HSE06 run on (0001) Ti3Mo2 surface (R-3m), 4.6 Å film finished: average DOS within approximately ±0.2 eV of the Fermi level = 1.056 states/eV per atom
LDA (VWN) run on Ca2BiAs (P4/mmm) (remark: doubtful) finished: average DOS within approximately ±0.2 eV of the Fermi level = 0.402 states/eV per atom, mean Fermi speed = 8.571 10⁵ m/s
PBEsol run on (010) NiSn2 surface (Pnma), 8.0 Å film finished: average DOS within approximately ±0.2 eV of the Fermi level = 0.605 states/eV per atom
r2SCAN run on (100) Hf8Sn surface (I4/mmm), 9.5 Å film (remark: doubtful) finished: average DOS within approximately ±0.2 eV of the Fermi level = 1.090 states/eV per atom
PBEsol run on IrCuZnGa, thin (100)-oriented layer, about 10 Å thick, with Ag for the outermost Cu (remark: doubtful) finished: average DOS within approximately ±0.2 eV of the Fermi level = 0.414 states/eV per atom
HSE12 run on RuCo2Al3 (P4/mmm), (110) surface, 6.1 Å film (remark: doubtful: the cells may be in different spin or electronic states, so their differences needn't come from the stated change) finished: average DOS within approximately ±0.2 eV of the Fermi level = 0.254 states/eV per atom
HSE06 run on (111) Zr2Ir6B surface (Fm-3m), 4.6 Å film finished: average DOS within approximately ±0.2 eV of the Fermi level = 0.288 states/eV per atom
PBEsol run on LaRhPF (P4/nmm), (100) surface, 7.8 Å film finished: average DOS within approximately ±0.2 eV of the Fermi level = 0.344 states/eV per atom